formula; system; theory; result
gas-phase ligand-exchange TS for RuF5 + SiH2Cl2 → RuClF4 + SiH2ClF; quartet path; ωB97X-D3(BJ); "r(Ru–F) for the bond being broken 2.01 Å; MBO of the breaking Ru–F bond 0.40; r(Si–Cl) for the bond being broken 2.43 Å; MBO of the breaking Si–Cl bond 0.53; r(Ru–Cl) for the bond being formed 2.32 Å; Mayer bond order of the forming Ru-Cl bond 0.79"
gaseous RuF3⁻; quintet, anion of: ruthenium trifluoride; ωB97X-D3(BJ); "Ru–F distance (center to ligand) 2.012 Å; smallest F–Ru–F bond angle 119 deg; maximum F-Ru-F angle 121 deg"
ligand-exchange pathway from RuF5 + Zn(C2H5)2 to Ru(C2H5)F4 + Zn(C2H5)F in the gas phase; -; ωB97X-D3(BJ); "internuclear separation of the reacting Ru–F bond in the first reactant 1.83 Å; MBO of the reacting Ru–F bond in reactant 1 0.89; Hirshfeld charge q_Ru in reactant 1 1.02 e; length of the reacting Zn–C bond in the second reactant 1.96 Å; Zn–C Mayer bond order in the second reactant (reacting bond) 0.97; Hirshfeld charge on Zn in the second reactant 0.48 e"
reactant complex (RC) for the abstraction RuF5(g) + H(g) → RuF4(g) + HF(g); quintet; ωB97X-V; "scissile Ru–F bond distance 1.83 Å; ruthenium-fluorine bond order from Mayer analysis for the bond that the reaction breaks 0.88; H–F separation for the bond created by the reaction 2.53 Å; H-F Mayer bond order (bond formed by the reaction) 0.00"